Calculated properties

Compound; Space group; Case; Theory; Calculated bandgap [eV]
ZrPtSe4; P2/m, monoclinic; +3.38% shear strain between [001] and [010]; LDA (VWN); 0.00
Zr2GeSiO8; I-4, tetragonal; -1.6% uniaxial strain along [100]; DFT-LDA; 3.80